Within PBE0-D3(BJ), the gas-phase reaction CrO → Cr + O is found to have a length of the Cr-O bond to the dissociating ligand before dissociation of 1.602 angstrom, an overall Wiberg-Mayer bond order between the leaving ligand and the rest of the complex of 1.89, a relaxed force constant (1/compliance constant) of the scissile bond of 559 N/m, a Bader fragment charge of the leaving ligand before dissociation of -0.85 e and an electronic dissociation energy to unrelaxed fragments of 403 kJ/mol.